Simulation summary

crystal, symmetry, case, functional, remark, computed largest spacing between adjacent energy levels near the Fermi level [eV]
MgO3V, #63, "Au-for-vanadium substitution, dopant: Au, 25%", PBEsol, doubtful, 1.119